First-principles data

We ran HSE06 on Ti8Mo2NiPt [I4/mmm] and found that its enthalpy of formation is -0.23 eV atom⁻¹.
When Be3HgZn2Te6 [P3m1] is calculated with r2SCAN, the lowest optical phonon frequency at Γ (imaginary shown as negative) is 21.85 cm-1.
When InLaTe$_2$ [R3m] (-1% [11$\bar{2}$0] uniaxial strain) is calculated with mBEEF, the average volume per atom is 38.5 Å³/atom.
When Al$_4$Cu$_4$Mo$_3$V [I4mm] (at 16 GPa) is calculated with r2SCAN, the lowest optical phonon frequency at Γ (imaginary shown as negative) is 13.45 cm-1.
We ran PBEsol on Al$_3$MnOs$_2$ [Cmmm] (lattice fixed to that of MnFe$_2$Al$_3$) and found that its near-Fermi-level density of states (DOS, window half-width ≈ 0.4 eV) is 0.758 states/eV per atom, its maximum zone-centre vibrational frequency of the computational cell is 420.0 cm-1 and its maximum local spin moment is 2.417 μB.
We ran PBEsol on AsLa$_3$O$_6$ [R$\bar{3}$] and found that its average volume per atom is 16.4 Å³/atom.
We ran HSE12s on Ca2Pt3Zn [R-3m] and found that its average volume per atom is 18.5 Å³/atom.
When Ta5Fe [P4/mmm] (-2.4% biaxial strain in the (100) plane) is calculated with r2SCAN+rVV10, the total magnetic moment per atom is 0.11 μ_B/atom.
We ran r2SCAN on Be$_2$SSe [P$\bar{4}$m2] (at 1.5 GPa) and found that its average volume per atom is 15.6 Å³/atom.
We ran HSE06 on MnSnZn [P4/nmm] (lattice fixed to that of MnZnGe) and found that its computed E$_{gap}$ is 0.00 eV.
We ran MACE-MPA-0 (machine-learned potential) on B$_3$N$_2$P [Imm2] (+2.4% isotropic strain within the (100) plane) (remark: doubtful: it relaxed to a cell whose proportions differ from the given one's by over 8%) and found that its average volume per atom is 8.3 Å³/atom.
We ran Stillinger-Weber (force field) on GaN (-1.2% [1$\bar{1}$00] uniaxial strain) and found that its strain-induced change in total energy is 1.461 meV/atom and its uniaxial stress (tension positive) is -3.282 GPa.